Simulation summary

* a free-standing (001) film of 2 cation layers cut from antipolar orthorhombic (Pbca) Hf0.5Zr0.5O2, indexed on a 10.0 × 5.2 × 5.1 Å cell, Hf and Zr in alternate planes, bare: r2SCAN+rVV10 (remark: not checked against measurements; the film left that phase as it relaxed, and what it became depends on the search) mean bond length of O bound to 2 cations (at the face with the lower vacuum level) 2.03 Å, mean Bader charge of O bound to 2 cations (at the face with the lower vacuum level) -1.28 e, mean bond length of O bound to 3 cations (at the face with the lower vacuum level) 2.09 Å, mean Bader charge of O bound to 3 cations (at the face with the lower vacuum level) -1.30 e, mean bond length of O bound to 4 cations (at the face with the lower vacuum level) 2.20 Å, mean Bader charge of O bound to 4 cations (at the face with the lower vacuum level) -1.35 e
* a free-standing (001) film of 6 cation layers cut from antipolar orthorhombic (Pbca) ZrO2, indexed on a 10.1 × 5.3 × 5.1 Å cell, bare: r2SCAN+rVV10 (remark: not checked against measurements) mean bond length of O bound to 2 cations (at the surface) 2.00 Å, mean Bader charge of O bound to 2 cations (at the surface) -1.27 e, mean bond length of O bound to 3 cations (at the surface) 2.14 Å, mean Bader charge of O bound to 3 cations (at the surface) -1.33 e, mean bond length of O bound to 4 cations (at the surface) 2.25 Å, mean Bader charge of O bound to 4 cations (at the surface) -1.36 e
* freestanding HfO2 membrane with (011) faces and 8 cation layers, derived from the polar oIII polymorph (Pca2_1), polar axis along c, under -3% biaxial strain, 1 OH⁻ adsorbed on the positive surface and 1 H⁺ on the negative surface per 35 Å² cell: r2SCAN+rVV10 (remark: not checked against measurements; it may have no barrier to the lower form; only metastable) mean bond length of O bound to 2 cations (at the polarization's negative face) 2.04 Å, mean Bader charge of O bound to 2 cations (at the polarization's negative face) -1.30 e, mean bond length of O bound to 3 cations (at the polarization's negative face) 2.09 Å, mean Bader charge of O bound to 3 cations (at the polarization's negative face) -1.30 e, mean bond length of OH bound to 2 cations (at the polarization's negative face) 2.18 Å, mean Bader charge of OH bound to 2 cations (at the polarization's negative face) -0.71 e